Computed values

## Bh-ordered CoPt (11-20), t_film = 6.7 Å
LDA results
net moment: 1.13 μB/atom

## B20 CoGe (001), t_film = 4.6 Å
MACE-MPA-0 (machine-learned potential) results
surface energy: 1.24 J/m2